VB, (001) film, about 9 Å thick, with Ta for the outermost V
functional: DFT-PBE
work function: 3.78 eV

In3GaSe2S4 (space group P1, no. 1)
functional: DFT-PBE
energy of mixing from In3GaS6 and In3GaSe6 in the R3 structure: 8.008 meV/atom